First-principles data

According to r2SCAN+rVV10 with HSE06 band edges, P21/c SrNb2O6(101) on P42/mnm GeO2(100) has an Ev(SrNb₂O₆) - Ev(GeO₂) of -0.174 eV and an Ec(SrNb₂O₆) - Ec(GeO₂) of 0.586 eV.
According to r2SCAN+rVV10 with HSE06 band edges, a cubic SrS(100)/ferroelectric orthorhombic ZrO₂(110) heterostructure has an Ev(SrS) - Ev(ZrO₂) of 1.39 eV and an Ec(SrS) - Ec(ZrO₂) of -0.699 eV.
At the r2SCAN+rVV10 with HSE06 band edges level, a tetragonal ZnF₂(101)/tetragonal InPS₄(100) heterostructure shows an Ev(ZnF₂) - Ev(InPS₄) of -2.71 eV and an Ec(ZnF₂) - Ec(InPS₄) of -0.0234 eV.
At the r2SCAN+rVV10 with HSE06 band edges level, a hexagonal GaN(112̄0)/monoclinic YTaO₄(001) heterostructure shows an Ev(GaN) - Ev(YTaO₄) of 1.49 eV and an Ec(GaN) - Ec(YTaO₄) of -0.944 eV.
At the r2SCAN+rVV10 with HSE06 band edges level, R32 Ga7Te10(01-12) on F-43m ZnTe(110) shows an Ev(Ga₇Te₁₀) - Ev(ZnTe) of 0.242 eV and an Ec(Ga₇Te₁₀) - Ec(ZnTe) of -0.305 eV.
According to r2SCAN+rVV10 with HSE06 band edges, a cubic K₂PtCl₆(111)/cubic Ge(111) heterostructure has an Ev(K₂PtCl₆) - Ev(Ge) of -2.18 eV and an Ec(K₂PtCl₆) - Ec(Ge) of 0.0737 eV.
At the r2SCAN+rVV10 with HSE06 band edges level, an antifluorite Li₂O(111)/cubic Rb₂O(111) heterostructure shows an Ev(Li₂O) - Ev(Rb₂O) of -2.04 eV and an Ec(Li₂O) - Ec(Rb₂O) of 1.88 eV.
At the r2SCAN+rVV10 with HSE06 band edges level, a cubic MgSe₂(100)/cubic Ge(100) heterostructure shows an Ev(MgSe₂) - Ev(Ge) of -0.899 eV and an Ec(MgSe₂) - Ec(Ge) of 1.10 eV.